r2SCAN on r2SCAN+rVV10 geometries run on pristine (001) facet of m-HfO2, Cl atom (bonded to Si, and to Hf of the surface) of intact adsorbed Si2Cl6, θ = 0.95 nm⁻² (remark: the surface is metastable, as it has a lower form; at best metastable, as a reacted form is lower) finished: ground-state QTAIM charge of Cl = -0.72 e, Bader charge on Cl in the core-hole state, including the charge of the hole = -0.03 e, change in adsorbate Bader electron population from the ground state to the core-hole state (overestimates electron transfer) = 0.17
r2SCAN on r2SCAN+rVV10 geometries run on TaN(100) (cubic, clean, distorted), Cl atom (bonded to Ta) of intact adsorbed TaCl5, θ = 0.65 nm⁻² (remark: the thin slab distorts; the surface is metastable, as it has a lower form; a charge-transfer final state, so the main line may lie higher) finished: Bader charge on Cl in the core-hole state, including the charge of the hole = 0.01 e, change in adsorbate Bader electron population from the ground state to the core-hole state (overestimates electron transfer) = 0.77
DFT (r2SCAN) run on 2H-MoS2 (space group P63/mmc), (Se_S + Cl_S) complex, 2H polytype, at the measured lattice, charge +1, atom: Cl with 3 Mo at 2.46 Å, part of the defect finished: Cl Bader charge q (ground state) = -0.50 e
r2SCAN on r2SCAN+rVV10 geometries run on adsorbate-free Y2O3(111) in the bixbyite structure, Cl atom (in Cl3Hf; bonded to Hf) of reacted HfCl4 (split into Cl3Hf (on O and Y) and Cl (on Y)), θ = 0.52 nm⁻² (remark: other products may be lower) finished: ground-state QTAIM charge of Cl = -0.66 e, Bader charge on Cl in the core-hole state, including the charge of the hole = 0.08 e, change in adsorbate Bader electron population from the ground state to the core-hole state (overestimates electron transfer) = 0.25
r2SCAN on r2SCAN+rVV10 geometries run on bare CoSi2(111), ending in a Si-Co-Si trilayer, Cl atom (in Cl2OW; bonded to W, and to Si and Co of the surface) of reacted WOCl4 (split into Cl2OW (on Co and Si), Cl (on Si) and Cl (on Co and Si)), coverage 0.91 per nm² (remark: other products may be lower) finished: ground-state QTAIM charge of Cl = -0.61 e, Bader charge on Cl in the core-hole state, including the charge of the hole = -0.08 e, change in adsorbate Bader electron population from the ground state to the core-hole state (overestimates electron transfer) = 0.66
r2SCAN on r2SCAN+rVV10 geometries run on fluorinated anatase TiO2 (101) with 5.2 terminal F per nm² plus 5.2 bridging F per nm², Cl atom (bonded to Hf; one of 4 alike) of intact adsorbed HfCl4, θ = 0.86 nm⁻² finished: ground-state QTAIM charge of Cl = -0.59 e, Bader charge on Cl in the core-hole state, including the charge of the hole = 0.12 e, change in adsorbate Bader electron population from the ground state to the core-hole state (overestimates electron transfer) = 0.06, spread of the Cl 2p3/2 initial-state shifts across like atoms (highest minus lowest) = 0.20 eV
DFT (r2SCAN) run on TaB2 (space group P6/mmm), interstitial Cl (Cl_i) diffusion, highest TS for 2D diffusion in the (001) plane, Cl coordination: 2 B + 2 Ta (remark: the real crystal is probably full of vacancies, unlike this ideal one) finished: partial charge on chlorine from Bader analysis = -1.10 e, chlorine atomic volume V from Bader partitioning = 12.2 Å3
r2SCAN on r2SCAN+rVV10 geometries run on hydroxylated alpha-phase Al2O3 (0001) with 15.3 × 10¹⁴ bridging OH groups per cm², Cl atom (in Cl2OV; bonded to V; accepting an H bond from O; Cl-V 2.24 Å) of the adsorbed product of the step O-H* + VOCl3 → O-VOCl2* + HCl, θ = 0.73 nm⁻² (remark: the product may have lower forms) finished: ground-state QTAIM charge of Cl = -0.56 e, Bader charge on Cl in the core-hole state, including the charge of the hole = 0.08 e, change in adsorbate Bader electron population from the ground state to the core-hole state (overestimates electron transfer) = 0.26